Calculated properties

## trimolybdenum silicide (Mo3Si) (space group Pm-3n, No. 223), N interstitial (N(i)), lowest-energy site, N coordinated by 1 Si and 2 Mo
r²SCAN results
shortest N-Si distance: 1.69 Å
shortest N-Mo distance: 1.99 Å
distance of N from the nearest ideal Si site: 1.26 Å

## nickel disilicide (NiSi2) (space group Fm-3m, No. 225), V_Ni–N complex, nearest neighbors of N: 3 Si
r²SCAN results
shortest N-Si distance: 1.72 Å
distance of N from the nearest ideal Ni site (a vacated one): 1.33 Å